DFT results

Fe₃Zn (space group R3̄m, no. 166), AFM, alternating (112̄0) planes by r²SCAN -> ρ 7.950 g/cm³, average nearest-neighbor distance ⟨d_NN⟩ 2.463 Å